Simulation summary

r2SCAN+D3(BJ) run on InSBr (C2/m) (remark: without LO-TO splitting) finished: highest Γ-point phonon frequency = 321 cm-1
DFT (PBEsol) run on Ag2Zn3 (P-3m1) (remark: without LO-TO splitting) finished: highest Γ-point phonon frequency = 206 cm-1
r2SCAN meta-GGA run on MAX-phase Ta2GaC, +2.4% [1-100] uniaxial strain, lateral dimensions fixed (remark: without LO-TO splitting) finished: highest Γ-point phonon frequency = 662 cm-1
PET-MAD-S 1.6 (machine-learned potential) run on orthorhombic GePb5C2 (No. 25) (remark: without LO-TO splitting) finished: highest Γ-point phonon frequency = 511 cm-1
DFT (PBEsol) run on hexagonal Ni2Co3Pd (No. 187), (11-20) biaxial strain, ε = -1.5% (remark: without LO-TO splitting) finished: highest Γ-point phonon frequency = 322 cm-1
DFT (PBEsol) run on tetragonal CoNi5 (No. 123), under uniaxial strain of +1.6% in the [110] direction (remark: without LO-TO splitting) finished: highest Γ-point phonon frequency = 298 cm-1
PET-OMAD-S (machine-learned potential) run on cubic RhCuAl6 (No. 225) (remark: without LO-TO splitting) finished: highest Γ-point phonon frequency = 403 cm-1
DFT (PBEsol) run on Be2Mg2STe3 (P-4m2) (remark: without LO-TO splitting) finished: highest Γ-point phonon frequency = 479 cm-1
MACE-MPA-0 (machine-learned potential) run on TiO2 (I4/mmm) (remark: without LO-TO splitting) finished: highest Γ-point phonon frequency = 1005 cm-1; vs measured: TiO2 (rutile, P42/mnm): highest zone-centre phonon = 826 cm⁻¹ (single crystal, B2g mode)
vdW-DF3-opt1 run on delafossite ScCuO2 (R-3m) (remark: without LO-TO splitting) finished: highest Γ-point phonon frequency = 695 cm-1
DFT-LDA run on hexagonal titanium arsenide (No. 187), -3% biaxial strain parallel to (0001), zero out-of-plane strain (remark: without LO-TO splitting) finished: highest Γ-point phonon frequency = 329 cm-1
DFT (PBEsol) run on orthorhombic In2Al3As3P2 (No. 44), pressure: 6 GPa (remark: without LO-TO splitting) finished: highest Γ-point phonon frequency = 438 cm-1